DFT results

- TiCoRu2Al2 (P-3m1): r2SCAN current spin polarization (I_maj − I_min)/(I_maj + I_min) 0.00 %, ħω_p (minimum over directions) 3.32 eV, largest plasma energy ħω_p along any direction 4.07 eV, ρλ 15.8 10⁻¹⁶ Ω m², ρ0λ along the optimal transport axis 13.9 10⁻¹⁶ Ω m², resistivity–mean free path product along the least favorable axis 22.1 10⁻¹⁶ Ω m²
- ordered Mg0.5Hg0.5Te (I-42d): HSE06 calculated direct gap Eg^dir 1.63 eV
- Cs6CaGe8 (Pa-3): r2SCAN shear modulus of elasticity 4 GPa, Young's modulus 12 GPa
- YHfRe4(11-22) slab (P63mc): r2SCAN surface energy 2.77 J m⁻²
- Cu3Ta7O19 (P63/m): r2SCAN ΔEf -2.67 eV atom⁻¹
- CsSi3BP4 (Pbcm): HSE06 calculated Eg 1.92 eV
- Ir2MnSi (I4/mmm): r2SCAN largest site-resolved magnetic moment 3.67 μB, saturation magnetization 0.00 T, magnitude of the spin polarisation of the Fermi-level density of states 0.00 %, energy gain of the FM state over the most stable alternative spin configuration -15 meV per magnetic atom
- Rh3Cu (I4/mmm): r2SCAN ΔEf 0.03 eV atom⁻¹
- BaMg4Te5 (P213): r2SCAN+rVV10, with faces that a learned potential relaxed and DFT didn't nanoparticle formation energy ΔEf at a size of 5 nm, using slab models relaxed only with a machine-learned interatomic potential -1.074 eV atom⁻¹
- LuHO (F-43m): r2SCAN+U ΔSCF, scaled to measurement estimated energy of the first Ce³⁺ 4f–5d absorption band 2.37 eV
- ordered Ba0.75Sr0.25Ag2SiS4(100) slab (P222): r2SCAN+rVV10 surface energy 0.50 J m⁻²
- Nd5NSe4(131) slab (C2/m): r2SCAN vacuum work function 2.46 eV
- K2Ni2Ti2O7(10-11) slab (P-31m): r2SCAN+U surface energy 0.58 J m⁻²
- LuScPd (C2/m), point defect H(i): r2SCAN binding energy (BE) of one additional H atom 0.87 eV, ΔV on adding one H atom 0.4 Å³, change in total magnetic moment of the cell on adding one H atom 0.00 μB
- SrLaInSeS3 (Pmc21): the study of doping limits (r2SCAN+rVV10, against HSE06's band edges) n-type Fermi-level pinning position below the conduction band edge 0.20 eV, EF − EV at the p-type doping limit 0.98 eV, lower of the two doping limits, each measured into the gap from its band edge 0.20 eV
- BiInO3 (Pnma): r2SCAN+rVV10 bulk modulus B 154 GPa
- LiMg2Hf2TaN6 (Fddd): an optimally tuned hybrid (PBE-based) tuned short-range Fock exchange fraction α 18.2 %, spread Ω of the Wannier function used in the optimal tuning 1.88 Å²
- Mg(BF4)2 (I4/m): r2SCAN ΔEf -3.28 eV atom⁻¹
- ScPdB3 (P-6m2): PBEsol ΔEf -0.53 eV atom⁻¹
- Ra3(AsO4)2 (P-3): r2SCAN magnetization M 0.00 Bohr magnetons per atom
- TbCrSi (P4/nmm): r2SCAN (remark: 4f moments left out) largest site-resolved magnetic moment 3.25 μB, saturation magnetization 0.00 T, magnitude of the spin polarisation of the Fermi-level density of states 0.00 %, energy gain of the FM state over the most stable alternative spin configuration -310 meV per magnetic atom
- CsCuSnO3 (Cmcm): r2SCAN+rVV10 magnetization M 0.00 Bohr magnetons per atom
- Al16P8I13Br11 (P1), Te on I's site: the study of a defect (r2SCAN, along one configuration coordinate) FWHM of the defect emission band at room temperature 0.35 eV, HR factor of the defect 11.0
- Zr3Pt3In2Sb (Imm2): r2SCAN bulk modulus B 139 GPa